First-principles data

According to r²SCAN+U shifted to the HSE06 gap, O$_{8}$P$_{2}$SnV (space group P2$_{1}$/m) has a calculated excess of the optical onset over the energy gap of 0.25 eV, a threshold energy for direct absorption of 10 per micrometer of 6.32 eV, an α at 589 nm (direct transitions only) of 4.7 per μm and an ideal solar cell efficiency for a 0.5 μm thick absorber with direct absorption only of 23.3 %.